Calculated properties

r2SCAN+D3(BJ)-ATM gives rhombohedral LiLuSiCO6 [R3] an ε(0) of 10.0. DFT (r2SCAN) predicts that orthorhombic Ba3SrSSe3 [Pmmm] has an ε(0) of 12.5.